Simulation summary

compound  symmetry  system  theory  remark  result  measured
Mg3Zn2CdSe6  P31m  -  r2SCAN+D4  -  bulk modulus 56 GPa  -
MnFe2Pd4Pt5  Pmm2  -  GGA-PBEsol  -  density 15.22 g/cm³; mean distance to the nearest neighbour 2.704 Å; lattice constant a 3.842 Å; lattice constant b 3.851 Å; lattice constant c 11.56 Å; mean distance from the Pt site to its 12 nearest neighbours 2.725 Å  -
HfZr2TiO8  Pm  -1.5% biaxial strain in the (001) plane  GGA-PBEsol  -  hole mass (harmonic mean over directions) 3.040 m_e; energy relative to the unstrained cell 2.952 meV/atom; mean in-plane stress, positive in tension -1.536 GPa  -
SnPtS3Se  -  sheet  PET-OMAD-S (machine-learned potential)  -  energy of formation -0.4 eV per atom  -
BaSb2  C2/m  -  SCAN  doubtful: it includes the strain energy of another functional's geometry  energy relative to the P21/m structure 33.91 meV/atom  -
Ti3Co3Ge2Si  P-6  -  SevenNet-0 (machine-learned potential)  -  elastic constant C44 65.51 GPa  -
ScAl3O6  R-3  -  r²SCAN  doubtful  hole mass (harmonic mean over directions) 1.364 m_e  -
alpha-As  -  -  GGA-PBE  -  density 5.511 g/cm³; mean distance to the nearest neighbour 2.555 Å; lattice constant a 3.817 Å; lattice constant c 10.74 Å; mean distance from the As site to its 3 nearest neighbours 2.555 Å  density 5.75 g/cm³ (printed as specific gravity), a = 3.76, c = 10.548 Å (trigonal)
wurtzite AlSb  P63mc  (11-20) biaxial strain, ε = +0.5%  r2SCAN+D4  -  energy relative to the unstrained cell 0.519 meV/atom; mean in-plane stress, positive in tension 0.590 GPa  -
ZrGeSi4N8  Pm  (001) biaxial strain, ε = -1.2%  PBE0@PBE  -  computed band gap 4.5 eV  -
YTiS3  Pm-3m  -  GGA-PBEsol  -  lattice constant a 4.612 Å; density 3.942 g/cm³; mean distance to the nearest neighbour 2.497 Å  -
Pb2TiTaO6  I4/m  same cell size and shape as Ca2TiTaO6  GGA-PBE  -  density of states within about 0.2 eV of the Fermi level 0.270 states/eV per atom  -